DFT results

We ran r2SCAN+rVV10 on 56.1Al₂O₃·30.8La₂O₃·13.1SiO₂ glass (remark: a learned potential made the glass) and found that its mass density (ρ) is 4.354 g/cm³, its Young's modulus is 97.2 GPa, its mean cation coordination number is 5.18, its average nearest-neighbor bond length is 2.102 Å and its formation energy is -3.41 eV/atom.
We ran r2SCAN+rVV10 on Ge₃₂As₂₅Te₄₃ glass (remark: a learned potential made the glass) and found that its mass density (ρ) is 5.235 g/cm³, its Young's modulus is 25.3 GPa, its average coordination number Z is 2.92, its average nearest-neighbor bond length is 2.599 Å and its formation energy is 0.0729 eV/atom.